| Crystal | Symmetry | Case | Method | Computed E_g [eV] |
|---|---|---|---|---|
| cubic Cs2RbAsF6 | Fm-3m, no. 225 | +0.8% uniaxial strain parallel to [110] | DD-RSH-CAM | 8.40 |